- interstitial Ga in amorphous Ta3N5, Fermi level in the centre of the gap: DD-PBE0 on r²SCAN geometries (remark: not checked against measurements; a learned potential made the glass) thermodynamically stable charge state 3 e
- fluorinated ZnO(10-10) in the wurtzite structure, 11.9×10¹⁴ F/cm², ligand transfer F* + SiHCl(CH3)2 → Cl* + SiHF(CH3)2, which hands Cl to a top Zn atom (originally bonded to 4 F and 1 O), surface unit cell of 1.34 nm²: rev-vdW-DF2//r²SCAN+rVV10 (remark: not checked against measurements; the surface is metastable, as it has a lower form) energy of the deepest minimum found relative to the separated reactants -1.39 eV, ΔE from the most strongly bound state found to the isolated products 0.51 eV
- single Zr adatom at a close-packed step of W(110): transition-state theory on RPBE with r²SCAN+rVV10's prefactor (remark: the same calculation in r2SCAN+rVV10 missed its lab check on barriers) intralayer hop rate per path on the terrace, 25 °C 82000 s⁻¹, intralayer hop rate per path on the terrace, 100 °C 2.5e+06 s⁻¹, intralayer hop rate per path on the terrace, 250 °C 1.2e+08 s⁻¹, intralayer hop rate per path on the terrace, 400 °C 1e+09 s⁻¹
- the gas-phase ligand exchange Cu(P(CH3)3)(acac) + AlCl3 → Cu(P(CH3)3)Cl + Al(acac)Cl2, acac: acetylacetonate: ωB97X-D3(BJ) Cu–O bond distance (reacting bond, first reactant) 1.99 angstrom, BO_Mayer(Cu–O) of the reacting bond in reactant 1 0.83, net charge on the Cu atom in reactant 1 by Hirshfeld partitioning 0.29 e, length of the aluminum–chlorine bond that reacts in the second reactant 2.07 angstrom, Mayer bond order in reactant 2 of the Al–Cl bond involved in the reaction 1.27, charge on the aluminum centre in the second reactant by Hirshfeld partitioning 0.54 e
- Ga–Sc co-doped polar o-phase Hf0.5Zr0.5O2 (Pca2_1) with Ga on 3.12% and Sc on 3.12% of cation sites, compensated by vacancies on 1.56% of O sites, 0 GPa, Hf15Zr15GaScO63 quasirandom supercell, single configuration, single domain, 1-axis on the long axis, 3-axis on the polarization vector as defined from cubic fluorite: PBEsol (remark: not checked against measurements) elastic constant C11 353 GPa, elastic constant C22 377 GPa, elastic constant C33 377 GPa, elastic constant C23 128 GPa, elastic constant C13 111 GPa, elastic constant C12 142 GPa
- SiHCl3* dissociating into SiCl3* and H* on Ru/Si-terminated RuSi (CsCl type) (110) precovered with 16.5 Ru per square nanometre, 0.97 nm² surface supercell: RPBE//rev-vdW-DF2 (remark: the program warned about an electronic state; an adsorbed state may be short-lived; it may split as it lands; the saddle is mainly another motion than the bond's breaking; the reactant is unbound in this method, so this means little; the top lies below the separated reactants or products) activation energy (Ea) relative to the adsorbed reactant state -0.06 eV
- wet-etch reaction in which HF in water breaks the Si-Si bond of silicon modeled as a Si(SiH3)(OH)2-SiH3 cluster, 4 extra explicit H2O, [etchant] = 1 M, associative pathway: r²SCAN-D4/SMD//B3LYP-D4 (remark: this method missed its lab check) Gibbs free energy of activation ΔG‡ at 25 °C for the greatest climb from the reactants or any previously reached minimum 66.5 kJ/mol, lg(k/s⁻¹) per bond from Eyring theory at 25 °C and c(etchant) = 1 mol/L 1.1
- ZnF2(110), reaction Zn(dmae)2* → Zn vacancy + Zn(dmae)2(g) (dmae = 2-dimethylaminoethoxide) at a top Zn atom (originally bonded to 5 F), 1.65 nm² cell: RPBE//r²SCAN+rVV10 (remark: not checked against measurements; a state may be metastable) etch product desorption energy 1.18 eV
- bare Cu(100), ordered monolayer of the carboxylic acid C13H10O2 (R-COOH → RCOO* + ½ H2, R = biphenyl-4-yl): rev-vdW-DF2 (remark: this kind of calculation missed its lab check) grafting density giving the lowest per-molecule energy (of 3.94, 4.51 and 5.26) 4.51 molecules/nm²
- uncovered (111) face of aluminum, band of the C-C stretch of CH bonded to two C (the 2nd highest in wavenumber of 4 such; 2 modes per cell) at the reacting site after the step RuCp2 → Ru(C5H5)* + C5H5*, 1.1 nm² supercell: rev-vdW-DF2 (remark: not checked against measurements; the product may have lower forms) IIR per cell (E ⊥ surface) 0.1 km/mol
- ZnTe (F-43m), C on Zn's site: G0W0 from r²SCAN + r²SCAN+rVV10 relaxation energies (remark: spin-orbit coupling matters here, and is left out; a charge may not be stable; not converged with the cell's size; not checked against measurements) double donor level (2+/+) above Ev 0.34 eV
- substitutional Y on the Ti site in amorphous TiSi, mean value over the sites sampled: r²SCAN (remark: a learned potential made the glass) Bader charge of Y 1.40 e, volume assigned to yttrium by Bader partitioning of the charge density 14.3 Å^3, atomic magnetic moment of Y 0 μ_B, nearest-neighbor distance of Y 2.75 angstrom
- amorphous TiSi2O6, one CO2 molecule, at one cell's bottleneck, in a ring of 2 Ti, 4 Si and 6 O atoms, centred 2.3 Å from the nearest atom of the undisturbed glass, closest contact C to O 2.51 Å: PBE0-D3(BJ) on r²SCAN+rVV10 geometries (remark: not checked against measurements; a learned potential made the glass; bonds of the glass change; for the intact gas, which may also react with the glass) activation energy of permeability (peak of the lowest-barrier path across the glass, gas-phase reference) 1.02 eV, migration energy Em (deepest site to the peak of the lowest-barrier path across the glass) 1.50 eV
- TS for the gas-phase reaction WOCl4 + CH3C(O)OH → WO(CH3C(O)O)Cl3 + HCl, a protolysis, on the singlet potential energy surface: ωB97X-D3(BJ) unsigned imaginary frequency νi 43 1/cm, Hirshfeld partial charge summed over the first reactant's atoms 0.02 e
- Ge(111):H (1 H per top Ge), etch step (*Ge)3GeH + MeOH(g) → (*Ge)3Ge(OCH3) + H2(g) (MeOH replacing H), 1.25 nm² supercell: HSE06-D3(BJ)//r²SCAN+rVV10 with a CCSD(T) cluster correction (remark: r2SCAN+rVV10 missed its lab check on barriers) activation barrier relative to the adsorbed reactants 1.96 eV, relative TS energy (separated reactants = 0) 1.76 eV, activation energy of the reverse reaction starting from the adsorbed products 1.94 eV, maximum energy increase from any state to any later state along the reaction path, counting desorption 1.96 eV
- O_i close to the Si(001)–Al2O3 boundary, 5.2 Å into the amorphous Al2O3 from interface 2, the lower (001) face of Si against Al2O3, bonded to 2 Al + 1 O at charge 0, bonded to 3 Al at charge -2, Fermi level at the VBM of Si, against O2 molecules: r²SCAN (remark: one site in one model; not checked against measurements) ΔHf (q = 0) 0.19 eV
- pristine α-MoO3(010), ligand transfer O* + WOF4 → O-WOF3* + F*, which hands F to a top Mo atom (originally bonded to 6 O), surface unit cell of 1.29 nm²: rev-vdW-DF2//r²SCAN+rVV10 (remark: not checked against measurements; a higher saddle may lie on the way; a lower path may exist; the slab may be too thin) activation barrier relative to the adsorbed state 1.11 eV, transition-state energy vs. reactants at infinite separation 0.66 eV, Eb,rev 0.23 eV, effective activation energy Ea,eff (largest uphill climb from any state to a later one) 1.11 eV
- non-crystalline In-Zn oxide of metal composition In:Zn = 5:1, O atom (bonded to 4 In; 3.58 Å from the defect) at interstitial H (charge +1; as a hydroxyl; nearest metals In at 2.6 Å, In at 2.7 Å, In at 2.8 Å, In at 2.9 Å and In at 3.0 Å): r²SCAN (remark: such values missed their lab check; a learned potential made the glass) ¹⁷O NMR quadrupolar coupling parameter C_Q 1.75 MHz, quadrupole asymmetry parameter η 0.79
- gaseous ZnHMe, name: hydrido(methyl)zinc: binary-encounter-Bethe (BEB) theory on G0W0 levels//ωB97X-D3(BJ) (remark: not checked against measurements) ⟨σ_ion v⟩ for Maxwellian electrons at kT_e = 2 eV 1.7e-16 m³/s, ⟨σ_ion v⟩ for Maxwellian electrons at kT_e = 3 eV 1.4e-15 m³/s, ⟨σ_ion v⟩ for Maxwellian electrons at kT_e = 5 eV 9.2e-15 m³/s, ⟨σ_ion v⟩ for Maxwellian electrons at kT_e = 10 eV 4.7e-14 m³/s
- cubic Nb (Im-3m), In_Nb at the 1/2⟨111⟩ edge dislocation, slip vector 1/2⟨111⟩ on (110), line sense along ⟨112⟩, one defect per 8.0 Å of dislocation length: r²SCAN on PBEsol geometries (remark: this method missed its lab check in other metals) dislocation binding energy Eb (Eb > 0 means attraction) 0.06 eV
- •Ge≡Ge3 defect near the GeO2/Ge(001) interface, 1.5 Å into the Ge from interface 2, total charge 0, reaction: Ge• + HF → Ge-F + H: r²SCAN+rVV10 (remark: one path at one site in one model; not checked against measurements) reaction energy for infinitely separated reactants and products 1.62 eV
- additional O atom in a-NbN, single cell, bottleneck of the minimum-barrier percolating pathway, d(Nb) = 1.97, 2.06, 2.10, 2.35 Å, no zero-point correction: r²SCAN (remark: not checked against measurements; for H in metallic glasses such barriers are mostly above the measured ones; a learned potential made the glass) permeability activation energy EΦ per atom referenced to ³O2(g) -1.29 eV
- GaP, substitutional Sn on the P site, μ_tot(q = 0) = 1 μB, μ_tot(q = -1) = 0 μB: r²SCAN (remark: such values missed their lab check) relaxation energy in charge state 0, from the equilibrium geometry of charge state -1 0.14 eV, Huang–Rhys factor S for relaxation in charge state 0 from the geometry of charge state -1 6.7, ħΩ (charge 0, 0/-1 configuration coordinate) 19 meV, relaxation energy in charge state -1, from the equilibrium geometry of charge state 0 0.19 eV, Huang–Rhys factor S for relaxation in charge state -1 from the geometry of charge state 0 7.8, ħΩ (charge -1, 0/-1 configuration coordinate) 23 meV
- individual Mg adatom at the Ti(0001) B-step with triangular microfacets: transition-state theory on r²SCAN+rVV10 with PBEsol's prefactor (remark: this method missed its lab check on barriers) k_edge per path for hopping along the step foot (T = 25 °C) 7.7e+09 s⁻¹, k_edge per path for hopping along the step foot (T = 100 °C) 2.5e+10 s⁻¹, k_edge per path for hopping along the step foot (T = 250 °C) 9.6e+10 s⁻¹